First-principles data

compound & symmetry & system & theory & remark & electron effective mass [m_e] \\
\hline
Cd2MgS2Se & Imm2 & - & TASK & - & 0.25 \\
ZnCdPb$_{6}$Se$_{8}$ & P2/m, monoclinic & - & PBE & - & 0.13 \\
ScTaO$_{4}$ (scandium tantalate) & Cmmm, orthorhombic & - & r2SCAN & doubtful & 0.87 \\
HfZrO$_{4}$ (HZO) & P2$_{1}$, monoclinic & (001) biaxial strain, ε$_{∥}$ = -3.6%, ε$_{⊥}$ = 0 & PBEsol & - & 1.15 \\
NaLiS2 & P3m1 & +1% biaxial strain in the (0001) plane & PBEsol & doubtful: the differences between the cells may be largely numerical noise or rounding & 0.54 \\
SnGePCl & - & two-dimensional structure & PBEsol & doubtful: the k-points may have missed a band edge, or a crossing of bands & 0.49 \\
Rb2GeSe3 & C2/m & - & PBEsol & - & 0.94 \\
Al$_{2}$InSb$_{3}$ & P3m1, trigonal & under 3 GPa & LDA & - & 0.16 \\
ZrNBr (zirconium nitride bromide) & - & two-dimensional structure, strained +1% along both in-plane axes & LDA & - & 0.60 \\
Ba2ZrSnO6 & P4/mmm & +2.4% biaxial strain in the (110) plane & PBEsol & - & 0.39 \\
Al$_{3}$YSc$_{2}$N$_{6}$ & C2/m, monoclinic & - & PBE & - & 0.29 \\
NbTa$_{3}$N$_{4}$O$_{4}$ & Cm, monoclinic & +3% biaxial strain parallel to (001) & PBEsol & - & 1.11 \\
SnGeSeTe & Pmc2$_{1}$, orthorhombic & - & mBJ & - & 0.26 \\
Al$_{3}$As$_{2}$Sb & Imm2, orthorhombic & - & rSCAN & - & 0.34 \\
InAlSc$_{2}$Y$_{2}$N$_{6}$ & P2/m, monoclinic & -1.5% biaxial strain parallel to (001) & PBEsol & - & 0.35 \\
BaPbHf2O6 & P4/mmm & +2.25% shear strain between [110] and [001] & PBEsol & - & 0.85 \\
Zn$_{4}$CdS$_{4}$Se & R3m, rhombohedral & [1$\bar{1}$00]–[0001] shear strain: +6.75% & PBE & doubtful: the differences between the cells may be largely numerical noise or rounding & 0.14 \\
GeSnO$_{2}$ & Cmc2$_{1}$, orthorhombic & - & LDA & - & 0.43 \\
SnScSbTe4 & - & sheet & PBE & - & 0.19 \\
CdZnS2 & P3m1 & - & PBEsol+D3 & - & 0.14 \\
V$_{4}$AgLuO$_{12}$ & P$\bar{1}$, triclinic & +0.5% biaxial strain parallel to (001) & PBEsol & doubtful & 2.48 \\
TiAl$_{2}$SrO$_{6}$ & R32, rhombohedral & - & PBEsol & doubtful & 1.50 \\
AlGaInN$_{3}$ & Imm2, orthorhombic & - & RPBE & doubtful & 0.26 \\
SnSi$_{7}$C$_{8}$ & P3m1, trigonal & - & r2SCAN & - & 0.39 \\
Ge$_{3}$Si$_{3}$N$_{8}$ & Cc, monoclinic & under 10 GPa & r2SCAN+D3(BJ) & - & 0.42 \\
ScAlO3 & C2/m & - & PBE & doubtful & 1.44 \\
NaCl-type sodium hydride & - & +2.4% uniaxial strain parallel to [001] & TPSS & - & 0.49 \\
Li$_{5}$F$_{3}$Cl$_{2}$ & R$\bar{3}$m, rhombohedral & under 1.5 GPa & rev-vdW-DF2 & - & 0.71 \\
W$_{4}$S$_{3}$Se$_{5}$ & Pm, monoclinic & - & LDA & doubtful & 0.63 \\
GaIn$_{2}$P$_{3}$ & P3m1, trigonal & +1.5% uniaxial strain parallel to [0001] & GLLB-SC & - & 0.10 \\
Cr2O3 & R-3c & +1% biaxial strain in the (11-20) plane, other dimensions held & PBEsol & - & 1.86 \\
orthorhombic barium metaplumbate & - & - & PBEsol & doubtful: the gap is so narrow that the bands may be inverted & 0.57 \\